Computed values

With harmonic transition-state theory on rev-vdW-DF2, we obtain for the dissociation of adsorbed (CH3)2NNH2 into adsorbed CH3N(CH2)NH2 and H on Ru(0001) at an EtCp precoverage of 1.9 nm⁻² (supercell area of 1.59 nm²) (remark: this method missed its lab check on clean surfaces' barriers; any barrier to entering the layer is left out; may be too fast, as any rise to the separated fragments isn't counted) a log10(reaction probability per collision from the gas) at 300 °C, site blocking by the layer ignored of -1.3.
Calculations on the reaction N2H4* → NH2NH* + H* on Mo(110) precovered with 7.1 F per nm² (1.12 nm² cell) with harmonic transition-state theory on optB88-vdW//rev-vdW-DF2 (remark: the same calculation in rev-vdW-DF2 missed its lab check on clean surfaces' barriers; the layer rearranges into a higher form than its reference, and a lower one may exist; any barrier to entering the layer is left out) yield a log10(reaction probability per collision from the gas) at 300 °C, site blocking by the layer ignored of 0.0.
With harmonic transition-state theory on r2SCAN+rVV10//rev-vdW-DF2, we obtain for the reaction Rh(C2H4)2(Cp)* → Rh(cyclo[CCHCHCHCH])(C2H4)2* + H* on Rh(111) precovered with 1.3 (Cp) per nm² (supercell area of 1.57 nm²) (remark: the same calculation in rev-vdW-DF2 missed its lab check on clean surfaces' barriers; any barrier to entering the layer is left out; the slab's lower magnetic state isn't used; may be too fast, as any rise to the separated fragments isn't counted) a log10(reaction probability per collision from the gas) at 300 °C, site blocking by the layer ignored of 0.0.
Calculations on the reaction Ir(MeCp)(chd)* → Ir(cyclo[CH2CHCHCHCHCH])(MeCp)* + H* on Ir(111) precovered with 1.2 (MeCp) per nm² (1.61 nm² cell, chd: 1,3-cyclohexadiene) with harmonic transition-state theory on optB88-vdW//rev-vdW-DF2 (remark: the same calculation in rev-vdW-DF2 missed its lab check on clean surfaces' barriers; any barrier to entering the layer is left out; may be too fast, as any rise to the separated fragments isn't counted) yield a log10(reaction probability per collision from the gas) at 300 °C, site blocking by the layer ignored of -0.5.